Computed values

formula & symmetry & functional & result \\
\hline
Ba2Sr6RhPd & Fm-3m & r²SCAN & shortest Sr–Rh bond length 3.00 Å; shortest Sr–Pd bond length 3.10 Å; shortest Ba–Sr bond length 4.32 Å \\
PrCe$_3$Rb$_4$S$_8$ & R-3m & r2SCAN+rVV10 & shortest Ce–S bond length 2.88 Å; shortest Pr–S bond length 2.88 Å; shortest Rb–S bond length 3.34 Å \\
Eu2Zn2GeSi & P-6m2 & r²SCAN & shortest Zn–Ge bond length 2.45 Å; shortest Zn–Si bond length 2.45 Å; shortest Eu–Zn bond length 3.25 Å \\
cubic perovskite SnCsCl$_3$ & - & r2SCAN+rVV10 & shortest Sn–Cl bond length 2.76 Å; shortest Cs–Cl bond length 3.90 Å \\
Fe$_2$P$_2$O$_7$ & C2/m & r2SCAN+U & shortest P–O bond length 1.51 Å; shortest Fe–O bond length 1.93 Å \\
In$_3$Nb$_4$Sc$_2$C$_3$ & C2/c & r²SCAN & shortest Nb–C bond length 2.16 Å; shortest Sc–C bond length 2.29 Å; shortest Sc–In bond length 3.06 Å \\
Sc$_2$SrTe$_4$ & Cmcm & r2SCAN+rVV10 & shortest Sc–Te bond length 2.84 Å; shortest Sr–Te bond length 3.24 Å \\
Pt$_3$RuY$_2$Ge$_4$ & P-4m2 & r²SCAN & shortest Pt–Ge bond length 2.44 Å; shortest Ru–Ge bond length 2.48 Å; shortest Y–Pt bond length 3.19 Å \\
Ru$_2$NbTaLi$_2$Si$_2$ & P-4m2 & r²SCAN & shortest Li–Nb bond length 2.60 Å; shortest Li–Si bond length 2.60 Å; shortest Ru–Si bond length 2.60 Å; shortest Ta–Ru bond length 2.60 Å \\
CuKBr$_2$ & Cmcm & r2SCAN+rVV10 & shortest Cu–Br bond length 2.42 Å; shortest K–Br bond length 3.26 Å \\
TaTi$_4$Hf & C2/m & r²SCAN & distance between nearest titanium atoms 2.75 Å; shortest Ti–Ta bond length 2.81 Å; shortest Hf–Ti bond length 2.96 Å \\
Cr$_4$Mo$_2$Ge$_3$C$_3$ & C2/c & r²SCAN & shortest Mo–C bond length 2.00 Å; shortest Cr–C bond length 2.05 Å; shortest Cr–Ge bond length 2.61 Å \\
La2Pd4CuAl3 & P-4m2 & r²SCAN & shortest Pd–Al bond length 2.50 Å; shortest Pd–Cu bond length 2.57 Å; shortest La–Pd bond length 3.29 Å \\
Fe3Ir & Pmmn & r²SCAN & distance between nearest iron atoms 2.46 Å; shortest Fe–Ir bond length 2.54 Å \\
PaCrBiO$_5$ & C2/c & r2SCAN+U & shortest Cr–O bond length 1.97 Å; shortest Pa–O bond length 2.13 Å; shortest Bi–O bond length 2.17 Å \\
GaCuNaF$_6$ & C2/c & r2SCAN+U & shortest Ga–F bond length 1.88 Å; shortest Cu–F bond length 1.91 Å; shortest Na–F bond length 2.29 Å \\
NH4V(HPO3)2 & Cmc21 & r2SCAN+U+rVV10 & shortest N–H bond length 1.02 Å; shortest H–P bond length 1.39 Å; shortest P–O bond length 1.52 Å; shortest V–O bond length 1.98 Å \\
RaCoF6 & P-1 & r2SCAN+U & shortest Co–F bond length 1.79 Å; shortest Ra–F bond length 2.85 Å \\
Pt$_3$Pd$_{12}$Fe & P4/mmm & r²SCAN & shortest Fe–Pd bond length 2.70 Å; distance between nearest palladium atoms 2.70 Å; shortest Pd–Pt bond length 2.76 Å \\
Pd$_6$Mg$_5$P & Cmmm & r²SCAN & shortest Pd–P bond length 2.56 Å; shortest Mg–Pd bond length 2.64 Å \\
Sn$_4$Ni$_3$ & C2/m & r²SCAN & shortest Ni–Sn bond length 2.53 Å \\
TlPSe2S & Immm & r2SCAN+rVV10 & shortest P–Se bond length 2.13 Å; shortest P–S bond length 2.14 Å; shortest Tl–Se bond length 3.42 Å \\
Lu$_2$Ba$_3$O$_5$S & P4/mmm & r²SCAN & shortest Lu–O bond length 2.08 Å; shortest Ba–O bond length 2.70 Å; shortest Ba–S bond length 3.50 Å \\
Np$_3$Sr$_2$BaN$_8$ & R3m & r²SCAN & shortest Np–N bond length 2.13 Å; shortest Sr–N bond length 2.51 Å; shortest Ba–N bond length 2.59 Å \\